Computed values

Formula & Space group & System & Method & Remark & Surface energy γ [J/m2] \\
\hline
rhombohedral Mo2CdMgSr2Ba2O12(21-34) slab & R-3, no. 148 & - & r²SCAN+rVV10 & - & 1.29 \\
L12 InPt3(211) slab & - & - & r²SCAN & - & 1.65 \\
monoclinic Zr5MgCe2N10(11-1) slab & Cm, no. 8 & - & r²SCAN & - & 1.67 \\
orthorhombic SnAl2MgN4(120) slab & Pmn21, no. 31 & - & r²SCAN & - & 2.07 \\
orthorhombic Zn3Cs2S4(001) slab & Ibam, no. 72 & - & r²SCAN & may be polar & 1.06 \\
Zr3TiO & Pm-3m & (310) surface & r²SCAN & - & 1.88 \\
orthorhombic Be3CdSe4(210) slab & Pmn21, no. 31 & - & r²SCAN+rVV10 & - & 0.53 \\
orthorhombic InY3S(110) slab & Pnma, no. 62 & - & r²SCAN+rVV10 & - & 1.23 \\
hexagonal Ir3Mg2Si(10-11) slab & P63/mmc, no. 194 & - & r²SCAN & - & 1.73 \\
monoclinic GaAg11GdAs3Se16(021) slab & Cm, no. 8 & - & r²SCAN+rVV10 & - & 0.35 \\
monoclinic TcTa7TiCu7N16(20-1) slab & C2/m, no. 12 & - & r²SCAN & - & 1.13 \\
Mo9O23F8 & Cm & (110) surface & r²SCAN+U+rVV10 & perhaps lowered by a distortion & 0.46 \\